Computed values

Task: estimate the rev-vdW-DF2 result for the reaction Ir(MeCp)(cod)* + O* → Ir(cyclo[CCH2CH2CHCHCH2CH2CH])(MeCp)* + OH* on Ir(111) precovered with 5.0 O per nm² (1.61 nm² cell, cod: 1,5-cyclooctadiene).
Answer: length of the breaking C-H bond in the transition state 1.47 Å, H-O separation at the saddle point for the nascent bond 1.42 Å, TS imaginary mode frequency with a frozen slab (absolute value) 1180 cm⁻¹, Q_ads^TS (Bader, net) -0.18 e and zero-point energy contribution to the forward activation barrier -0.18 eV